Computed values

Compound & Space group & Functional & Theoretical energy band gap [eV] \\
\hline
Mg$_2$O$_4$Pb & P4$_1$22 & DD-r2SCANH with spin-orbit coupling & 4.0 \\